{"formula": "HfZrO4", "sg": "P-1", "case": "Rh on Zr's site, an ordered alloy", "xc": "DD-RSH-CAM", "remark": "this charge state isn't settled", "Rh–O nearest-neighbour bond length for charge +5 [angstrom]": 1.84, "displacement of Rh from the lattice site in charge state +5 [angstrom]": 0.30, "Rh–O nearest-neighbour bond length for charge +3 [angstrom]": 1.85, "displacement of Rh from the lattice site in charge state +3 [angstrom]": 0.44, "Rh–O nearest-neighbour bond length for charge +1 [angstrom]": 1.91, "displacement of Rh from the lattice site in charge state +1 [angstrom]": 0.29}
{"formula": "tetragonal PbTiO3", "sg": "P4mm", "case": "Rh on Ti's site", "xc": "r²SCAN", "Rh–O nearest-neighbour bond length for charge +2 [angstrom]": 1.80, "displacement of Rh from the lattice site in charge state +2 [angstrom]": 0.34, "Rh–O nearest-neighbour bond length for charge +1 [angstrom]": 1.78, "displacement of Rh from the lattice site in charge state +1 [angstrom]": 0.31, "Rh–O nearest-neighbour bond length for charge 0 [angstrom]": 1.87, "displacement of Rh from the lattice site in charge state 0 [angstrom]": 0.31}
{"formula": "MgAl2O4 spinel", "case": "Rh-on-Mg substitution", "xc": "r²SCAN", "Rh–O nearest-neighbour bond length for charge +1 [angstrom]": 1.93, "displacement of Rh from the lattice site in charge state +1 [angstrom]": 0.19, "Rh–O nearest-neighbour bond length for charge 0 [angstrom]": 2.06, "displacement of Rh from the lattice site in charge state 0 [angstrom]": 0.01, "Rh–O nearest-neighbour bond length for charge -1 [angstrom]": 2.09, "displacement of Rh from the lattice site in charge state -1 [angstrom]": 0.13}